{"formula": "Pt3FeB4", "sg": "Pm", "xc": "PET-OMat-S (machine-learned potential)", "E_form [eV per atom]": 0.00}
{"formula": "InAuCoZr2", "sg": "Cmmm", "xc": "DFT-PBEsol", "E_form [eV per atom]": -0.56}
{"formula": "ordered Zr0.5Hf0.5Si", "sg": "P21/m", "xc": "DFT-PBEsol", "E_form [eV per atom]": -0.96}
{"formula": "Pb3SO6", "sg": "Cmcm", "xc": "r2SCAN+rVV10", "E_form [eV per atom]": -1.54, "measured": "Pb3SO6 (P21/m): formation enthalpy = -334.4 kcal/mol (298 K)"}
{"formula": "BiAgSr", "sg": "P63/mmc", "xc": "PET-OMAD-S (machine-learned potential)", "E_form [eV per atom]": -0.62}
{"formula": "Al2GaP3", "sg": "Cm", "xc": "DFT-PBE", "E_form [eV per atom]": -0.56}
{"formula": "NbSrAsO6", "sg": "P312", "xc": "MACE-MPA-0 (machine-learned potential)", "E_form [eV per atom]": -2.39}
{"formula": "C3Si5", "sg": "Cm", "xc": "PET-MAD-S 1.6 (machine-learned potential)", "E_form [eV per atom]": 0.17}